Computed values

- O at the fcc Ir Σ5 (210)[001] symmetric tilt GB, one solute atom per 0.83 nm²: r2SCAN (remark: only its sign was checked against measurements; a lower, rearranged form isn't counted; the fracture surfaces are metastable) Rice-Wang change in cleavage work per impurity atom (negative when embrittling), impurity at its minimum-energy site on either cleaved surface -2.82 eV, segregation-induced change in ideal work of fracture per unit area, solute at its most stable site on either fracture surface -0.55 J/m2
- interstitial C at the Si-terminated CoSi2(111)/Ta-terminated WC-type TaN(0001) coincidence interface, one solute atom per 0.86 nm², matched at 7:12 surface cells, rotated by 10.9°, TaN strained by -2.2% and -2.2%: PBEsol (remark: the same calculation in r2SCAN missed its lab check; an idealized interface, with no sites tried inside the TaN; the conductor would break within itself first) solute-induced change in the work of separation per solute atom in the Rice-Wang model, solute on the TaN side after fracture (negative = embrittling) -0.64 eV
- Ni at the Cu/TiN coincidence phase boundary with (111) planes facing each other and N-terminated TiN, one solute atom per 0.66 nm², matched at 4:3 surface cells, rotated by 30°, TiN strained by -2.4% and -2.4%: RPBE (remark: the same calculation in r2SCAN missed its lab check; an idealized interface, with no sites tried inside the TiN) free-surface minus interface segregation energy per solute atom (Rice-Wang, negative = embrittling), with the solute on the Cu fracture surface 0.08 eV
- cobalt at the coincidence interface joining Ru(0001) to β-Si3N4(0001), one solute atom per 1.58 nm², matched at 25:3 surface cells, rotated by 30°, Si3N4 strained by 2.6% and 2.6%: PBEsol (remark: the same calculation in r2SCAN missed its lab check; an idealized interface, with no sites tried inside the Si3N4) free-surface minus interface segregation energy per solute atom (Rice-Wang, negative = embrittling), with the solute on the Ru fracture surface 0.62 eV
- Fe at the Σ3 (111)[1-10] symmetric tilt grain boundary in bcc Mo, one solute atom per 0.69 nm²: PBEsol (remark: only its sign in r2SCAN was checked against measurements) Rice-Wang change in cleavage work per impurity atom (negative when embrittling), impurity at its minimum-energy site on either cleaved surface 0.59 eV
- tungsten at the [1-10] tilt Σ11 (113) symmetric coincidence-site-lattice grain boundary in FCC Cu, one solute atom per 0.85 nm²: RPBE (remark: only its sign in r2SCAN was checked against measurements) Rice-Wang change in cleavage work per impurity atom (negative when embrittling), impurity at its minimum-energy site on either cleaved surface -0.12 eV
- Co at the fcc Rh Σ5 (210)[001] symmetric tilt GB, one solute atom per 0.81 nm²: RPBE (remark: only its sign in r2SCAN was checked against measurements) Rice-Wang change in cleavage work per impurity atom (negative when embrittling), impurity at its minimum-energy site on either cleaved surface 0.04 eV
- interstitial O at the coincidence interface of CoAl(110) with Si-terminated 3C-SiC(111), one solute atom per 0.90 nm², matched at 8:11 surface cells, rotated by 12.4°, SiC strained by 3.1% and -3.3%: PBEsol (remark: the same calculation in r2SCAN missed its lab check; an idealized interface, with no sites tried inside the SiC; the host has moments that may be an artifact; the interface was relaxed in a higher electronic state) solute-induced change in the work of separation per solute atom in the Rice-Wang model, solute on the CoAl side after fracture (negative = embrittling) 0.38 eV
- interstitial O at the coincidence interface of B20 CoSi(001) with Ti-terminated TiN(111), one solute atom per 1.15 nm², matched at 6:15 surface cells, rotated by 0°, TiN strained by 1.5% and -2.4%: RPBE (remark: the same calculation in r2SCAN missed its lab check; an idealized interface, with no sites tried inside the TiN; the interface was relaxed in a higher electronic state; the conductor would break within itself first) solute-induced change in the work of separation per solute atom in the Rice-Wang model, solute on the CoSi side after fracture (negative = embrittling) -0.19 eV
- aluminum at the coincidence-lattice interface of molybdenum (110) with the titanium-terminated (111) face of TiN, one solute atom per 0.98 nm², matched at 14:13 surface cells, rotated by 0.8°, TiN strained by 0.2% and -2.7%: PBEsol (remark: the same calculation in r2SCAN missed its lab check; an idealized interface, with no sites tried inside the TiN) free-surface minus interface segregation energy per solute atom (Rice-Wang, negative = embrittling), with the solute on the Mo fracture surface -0.65 eV
- Sn impurity at the (10-11) symmetric tilt boundary with [1-210] tilt axis in hexagonal close-packed Ru, one solute atom per 0.66 nm²: r2SCAN (remark: only its sign was checked against measurements) solute-induced change in the work of separation per solute atom in the Rice-Wang model, solute staying where cleavage leaves it (negative = embrittling) -2.04 eV, Δ(2γ_int), solute left at its as-cleaved site -0.50 J/m2
- H interstitial solute at the Sigma 5 (310) symmetric tilt grain boundary with tilt axis [001] in CsCl-type IrAl, one solute atom per 0.85 nm²: r2SCAN (remark: not checked against measurements) solute-induced change in the work of separation per solute atom in the Rice-Wang model, solute staying where cleavage leaves it (negative = embrittling) -0.80 eV, Δ(2γ_int), solute left at its as-cleaved site -0.15 J/m2, interstitial free-surface segregation energy relative to bulk IrAl, solute left where the cleavage places it (negative when bound) -2.42 eV